Simulation summary

transition-state theory on rev-vdW-DF2//r²SCAN+rVV10 run on TiN(111), with a full layer of O in the places of the next N, and H on one O in three, reaction O-H* + TiCl4 → O-TiCl3* + HCl (first ligand exchange), 0.93 nm² simulation cell (remark: r2SCAN+rVV10 missed its lab check on barriers; a structure isn't fully relaxed) finished: log10[k(400 °C)/s⁻¹], starting from the adsorbed state = 10.6
transition-state theory on r²SCAN+rVV10 run on otherwise unpassivated Si(001)-(2×1), reaction Si2H5* → SiH2* + SiH3* (decomposition of an adsorbed fragment; the group's SiH3 moves to a surface Si atom that is three or more bonds from its site, and its Si atom bonds to a surface Si atom that is two bonds from its site) at the two atoms of one dimer (Si-Si2H5 and Si-H), 2.36 nm² simulation cell (remark: this method missed its lab check on barriers; a state with two lone dangling bonds may have a lower, spin-polarized form; other bonds change too; the reference surface relaxed to a lower form) finished: common logarithm of the reaction rate constant over the barrier (s⁻¹) at T = 400 °C = 2.2, common logarithm of the reaction rate constant over the barrier (s⁻¹) at T = 600 °C = 4.6, common logarithm of the reaction rate constant over the barrier (s⁻¹) at T = 800 °C = 6.1, common logarithm of the reaction rate constant over the barrier (s⁻¹) at T = 1000 °C = 7.1
transition-state theory on HSE06-D3(BJ)//r²SCAN+rVV10 with a ωB97M-V cluster correction run on α-cristobalite SiO2(101) with 4.9 single silanols per nm², reaction O-GaMe2* + AcOH → O-GaMe(OAc)* + CH4 (co-reactant's ligand exchange; following O-H* + GaMe3 → O-GaMe2* + CH4; the grafted Ga is bonded to one O and one OH of the surface), 1.63 nm² cell (remark: r2SCAN+rVV10 missed its lab check on barriers) finished: base-10 log of the elementary-step rate constant, in s⁻¹, from the adsorbed initial state at 400 °C = 6.7
transition-state theory on RPBE//r²SCAN+rVV10 run on otherwise clean GaAs(110), reaction H* + H* → H2(g) (recombinative desorption) at two top atoms that face each other across a trough (Ga-H and As-H), 1.35 nm² cell (remark: r2SCAN+rVV10 missed its lab check on barriers) finished: common logarithm of the reaction rate constant over the barrier (s⁻¹) at T = 400 °C = 9.3, common logarithm of the reaction rate constant over the barrier (s⁻¹) at T = 550 °C = 10.0, common logarithm of the reaction rate constant over the barrier (s⁻¹) at T = 700 °C = 10.4
transition-state theory on RPBE//r²SCAN+rVV10 run on otherwise clean GaAs(110), reaction H* + H* → H2(g) (recombinative desorption) at two bonded surface atoms (Ga-H and Sb-H), 1.35 nm² cell (remark: r2SCAN+rVV10 missed its lab check on barriers) finished: common logarithm of the reaction rate constant over the barrier (s⁻¹) at T = 400 °C = 6.2, common logarithm of the reaction rate constant over the barrier (s⁻¹) at T = 550 °C = 7.4, common logarithm of the reaction rate constant over the barrier (s⁻¹) at T = 700 °C = 8.3
transition-state theory on r²SCAN+rVV10 run on beta-Si3N4 (0001) surface, 6.0 NH2/nm² + 6.0 NH/nm², reaction N-SiH2Cl* + NH3 + NH3 → N-SiH2(NH2)* + NH3·HCl (co-reactant's ligand exchange; following N-H* + SiH2Cl2 → N-SiH2Cl* + HCl; the grafted Si is bonded to one NH of the surface), 1.50 nm² simulation cell (remark: this method missed its lab check on barriers; the products lie above the transition state) finished: log10[k(100 °C)/s⁻¹], starting from the adsorbed state = 7.4, log10[k(200 °C)/s⁻¹], starting from the adsorbed state = 8.4, log10[k(300 °C)/s⁻¹], starting from the adsorbed state = 9.0, log10[k(400 °C)/s⁻¹], starting from the adsorbed state = 9.5
transition-state theory on r²SCAN+rVV10 run on hydroxylated α-Al2O3(0001) with 15.3 bridging OH/nm², reaction O-Co(C5H5)* + H2O → O-Co(OH)* + CpH (co-reactant's ligand exchange; following O-H* + CoCp2 → O-Co(C5H5)* + CpH; the grafted Co is bonded to one O and two OH of the surface), 1.37 nm² simulation cell (remark: this method missed its lab check on barriers; a higher saddle may lie on the way; the products lie above the transition state; the reference surface isn't in its lowest form; the reference surface relaxed to a lower form; the surface rearranged as it relaxed) finished: log10[k(300 °C)/s⁻¹], starting from the adsorbed state = 2.8, log10[k(400 °C)/s⁻¹], starting from the adsorbed state = 4.2
transition-state theory on r²SCAN+rVV10 run on bare Co(0001), reaction F* + SiF3* → SiF4 (ligand's removal by a reducing agent's fragment; following SiF4 → SiF3* + F*; the grafted Si is bonded to one Co of the surface), 0.84 nm² cell (remark: not checked against measurements) finished: common logarithm of the reaction rate constant over the barrier (s⁻¹) at T = 100 °C = 2.7, common logarithm of the reaction rate constant over the barrier (s⁻¹) at T = 200 °C = 4.8, common logarithm of the reaction rate constant over the barrier (s⁻¹) at T = 300 °C = 6.1, common logarithm of the reaction rate constant over the barrier (s⁻¹) at T = 400 °C = 7.1
transition-state theory on r²SCAN+rVV10 run on fluorinated ZnO(10-10) in the wurtzite structure, 11.9×10¹⁴ F/cm², ligand transfer F* + CH3COOH → CH3COO* + HF, which hands CH3COO to a top Zn atom (originally bonded to 4 F and 1 O), in-plane supercell area: 1.34 nm2 (remark: this method missed its lab check on barriers; a lower path may exist; the products lie above the transition state; the surface is metastable, as it has a lower form) finished: log10 of the kinetic constant in s⁻¹ for the adsorbed molecule passing over the barrier at 150 °C = 6.1, log10 of the kinetic constant in s⁻¹ for the adsorbed molecule passing over the barrier at 250 °C = 7.4, log10 of the kinetic constant in s⁻¹ for the adsorbed molecule passing over the barrier at 350 °C = 8.3
transition-state theory on r²SCAN+rVV10 run on bare germanium (001) wafer surface, 2×1 reconstructed, reaction GeH3C4H9(g) → GeH2C4H9* + H* (dissociative adsorption) at the two atoms of one dimer (bare Ge and bare Ge), 2.56 nm² simulation cell (remark: this method missed its lab check on barriers) finished: log10[k(300 °C)/s⁻¹], starting from the adsorbed state = 7.2, log10[k(400 °C)/s⁻¹], starting from the adsorbed state = 8.0, log10[k(500 °C)/s⁻¹], starting from the adsorbed state = 8.5
transition-state theory on HSE06-D3(BJ)//r²SCAN+rVV10 run on Cl-terminated Si0.5Ge0.5(100)-(2×1) with one Cl per dimer atom, etch step (*Si)SiCl3 + *Ge-Cl → *Si-*Ge + SiCl4(g), where the two that stay were already bonded before the step (SiCl4 leaving, with a neighbour's Cl; once the site has reacted with 2 HCl), Si–Cl = 2.04/2.04/2.04 Å and Si–Si = 2.38 Å at the reacting Si before scission of its 2.38 Å bond, 1.22 nm² supercell (remark: r2SCAN+rVV10 missed its lab check on barriers; includes the strain of a crowded layer; one random arrangement of the alloy) finished: decadic logarithm of the rate coefficient in s⁻¹ for passage over the barrier at 25 °C = -10.7, decadic logarithm of the rate coefficient in s⁻¹ for passage over the barrier at 250 °C = -0.4, decadic logarithm of the rate coefficient in s⁻¹ for passage over the barrier at 600 °C = 5.1
transition-state theory on rev-vdW-DF2//r²SCAN+rVV10 run on amorphous Si2N2O with 1.7 NH2, 3.4 OH and 3.4 NH per nm², etch step (*NH)2(*O)SiF + HF(g) + NH3(g) → (*NH)(*O)SiF2 + *NH2 + NH3(g) (HF breaking the Si-N back bond, with NH3 as the proton's relay), at the Si that starts bonded to F at 1.59, O at 1.64, N at 1.69 and N at 1.71 Å, whose 1.71 Å bond breaks, 1.18 nm² cell (remark: r2SCAN+rVV10 missed its lab check on barriers; a higher saddle may lie on the way; a proton is already shared or passed in the adsorbed state; its edge-sharing tetrahedra may be unusually reactive; one patch of a glass that a learned potential made; one site of one small amorphous model; the surface is metastable, as it has a lower form) finished: log base 10 of the per-second reaction rate constant of the adsorbed species at 25 °C = 0.0, log base 10 of the per-second reaction rate constant of the adsorbed species at 250 °C = 5.1, log base 10 of the per-second reaction rate constant of the adsorbed species at 600 °C = 7.8
transition-state theory on ωB97M-V//r²SCAN+rVV10 run on otherwise unpassivated InP(110) surface, reaction SH* → S* + H* (decomposition of an adsorbed fragment; the group's H moves to a surface P atom that is three or more bonds from its site, and its S atom bonds to a surface In atom that is two bonds from its site) at two bonded surface atoms (In-SH and P-H), 1.47 nm² simulation cell (remark: r2SCAN+rVV10 missed its lab check on barriers) finished: log10 k (s⁻¹) for barrier crossing from the initial state of the path, 400 °C = 5.2, log10 k (s⁻¹) for barrier crossing from the initial state of the path, 550 °C = 6.4, log10 k (s⁻¹) for barrier crossing from the initial state of the path, 700 °C = 7.2
transition-state theory on r²SCAN+rVV10 run on (100) facet of HfF4, ligand transfer F* + Zn(C2H5)2 → C2H5* + ZnF(C2H5), which hands C2H5 to a top Hf atom (originally bonded to 6 F), in-plane supercell area: 1.52 nm2 (remark: this method missed its lab check on barriers; a higher saddle may lie on the way; the barrier may be largely the molecule's release from another site; the products lie above the transition state) finished: log10 of the kinetic constant in s⁻¹ for the adsorbed molecule passing over the barrier at 150 °C = 10.9, log10 of the kinetic constant in s⁻¹ for the adsorbed molecule passing over the barrier at 250 °C = 11.1, log10 of the kinetic constant in s⁻¹ for the adsorbed molecule passing over the barrier at 350 °C = 11.2
transition-state theory on r²SCAN+rVV10 run on NH2/H-terminated AlN(10-10) (one NH2 per surface Al, one H per surface N), reaction N-H* + N-Ti(NH2)3* → (N)2Ti(NH2)2* + NH3 (condensation; following N-H* + TiCl4 → N-TiCl3* + HCl and then N-TiCl3* + NH3 → N-TiCl2(NH2)* + HCl and then N-TiCl2(NH2)* + NH3 → N-TiCl(NH2)2* + HCl and then N-TiCl(NH2)2* + NH3 → N-Ti(NH2)3* + HCl; the grafted Ti is bonded to one NH and one NH2 of the surface), computational cell spanning 0.93 nm^2 (remark: not checked against measurements; the products lie above the transition state) finished: decadic logarithm of the unimolecular rate constant in s⁻¹ for barrier crossing at 100 °C = 7.8, decadic logarithm of the unimolecular rate constant in s⁻¹ for barrier crossing at 200 °C = 8.7, decadic logarithm of the unimolecular rate constant in s⁻¹ for barrier crossing at 300 °C = 9.2, decadic logarithm of the unimolecular rate constant in s⁻¹ for barrier crossing at 400 °C = 9.6
transition-state theory on HSE06-D3(BJ)//r²SCAN+rVV10 run on hydroxylated m-HfO2(001), OH_br density = 7.6 nm⁻² (br = bridging), reaction O-H* + Ta(NMe2)5 → O-Ta(NMe2)4* + HNMe2 (first ligand exchange), 1.06 nm² simulation cell (remark: r2SCAN+rVV10 missed its lab check on barriers; crowded by its periodic images) finished: log10[k(100 °C)/s⁻¹], starting from the adsorbed state = 10.5, log10[k(200 °C)/s⁻¹], starting from the adsorbed state = 10.8, log10[k(300 °C)/s⁻¹], starting from the adsorbed state = 11.1, log10[k(400 °C)/s⁻¹], starting from the adsorbed state = 11.2
transition-state theory on r²SCAN+rVV10 run on clean Pt(111), reaction TiCl4 → TiCl3* + Cl* (dissociative adsorption), 1.07 nm² simulation cell (remark: this method missed its lab check on barriers; its electronic state is in doubt) finished: log10[k(100 °C)/s⁻¹], starting from the adsorbed state = 8.8, log10[k(200 °C)/s⁻¹], starting from the adsorbed state = 9.7, log10[k(300 °C)/s⁻¹], starting from the adsorbed state = 10.3, log10[k(400 °C)/s⁻¹], starting from the adsorbed state = 10.8
transition-state theory on HSE06-D3(BJ)//r²SCAN+rVV10 run on hydroxylated MgO(111), with 13.1 bridging OH per nm², etch step *Mg + *OH + HCl(g) + H2O(g) → *Mg-Cl + H2O(g) + H2O(g) (HCl turning OH into H2O, with H2O as the proton's relay), 0.91 nm² cell (remark: not checked against measurements; a higher saddle may lie on the way; a lower path may exist; the products lie above the transition state; the saddle covers only a later part of the step; the saddle may be that of another motion) finished: log10(k/s⁻¹) at 25 °C, from an intermediate = -1.9, log10(k/s⁻¹) at 250 °C, from an intermediate = 4.6, log10(k/s⁻¹) at 600 °C, from an intermediate = 8.1
transition-state theory on r²SCAN+rVV10 run on unpassivated clean GaSb(110) surface, reaction PH2C(CH3)3(g) → PHC(CH3)3* + H* (dissociative adsorption; PHC(CH3)3 goes to the Ga atom and H to the Sb atom) at two bonded surface atoms (bare Ga and bare Sb), 1.58 nm² simulation cell (remark: this method missed its lab check on barriers) finished: log10[k(400 °C)/s⁻¹], starting from the adsorbed state = 2.0, log10[k(550 °C)/s⁻¹], starting from the adsorbed state = 4.0, log10[k(700 °C)/s⁻¹], starting from the adsorbed state = 5.5
transition-state theory on r²SCAN+rVV10 run on GaF3(01-12) with a single GaF3 unit added, ligand transfer F* + Hhfac → hfac* + HF, which hands hfac to the added Ga atom (originally bonded to 6 F), in-plane supercell area: 2.01 nm2 (remark: this method missed its lab check on barriers; a bond has opened before the start, over an unknown barrier; a lower path may exist; a surface atom is also pulled from its site; the barrier may be largely the molecule's release from another site) finished: log10 of the kinetic constant in s⁻¹ for the adsorbed molecule passing over the barrier at 150 °C = 3.2, log10 of the kinetic constant in s⁻¹ for the adsorbed molecule passing over the barrier at 250 °C = 5.3, log10 of the kinetic constant in s⁻¹ for the adsorbed molecule passing over the barrier at 350 °C = 6.6
transition-state theory on rev-vdW-DF2//r²SCAN+rVV10 run on bare germanium (001) wafer surface, 2×1 reconstructed, reaction In (second layer) + Ge (top layer) → In (top layer) + Ge (second layer) (direct exchange between the top two layers; the two bonded atoms swap places directly, with no adatom or vacancy to help), 2.56 nm² simulation cell (remark: not checked against measurements; the reference surface relaxed to a lower form) finished: common logarithm of the reaction rate constant over the barrier (s⁻¹) at T = 300 °C = 9.1, common logarithm of the reaction rate constant over the barrier (s⁻¹) at T = 400 °C = 9.7, common logarithm of the reaction rate constant over the barrier (s⁻¹) at T = 500 °C = 10.2
transition-state theory on HSE06-D3(BJ)//r²SCAN+rVV10 run on otherwise clean (2×1)-Si(001) with a lone P atom right below the active site, reaction SiH2Cl* → SiHCl* + H* (decomposition of an adsorbed fragment; the group's H moves to a surface Si atom that is three or more bonds from its site, and its Si atom bonds to a surface Si atom that is two bonds from its site) at the two atoms of one dimer (Si-SiH2Cl and Si-Cl), 2.36 nm² simulation cell (remark: r2SCAN+rVV10 missed its lab check on barriers; a bare dimer is flat rather than buckled in some state; a spin crossing wasn't calculated; its electronic state is in doubt; the reference surface relaxed to a lower form) finished: common logarithm of the reaction rate constant over the barrier (s⁻¹) at T = 400 °C = 5.7, common logarithm of the reaction rate constant over the barrier (s⁻¹) at T = 600 °C = 7.4